{"formula": "Tl2PbNpS4", "sg": "#10", "xc": "r2SCAN+rVV10", "formation enthalpy [eV per atom]": -1.0}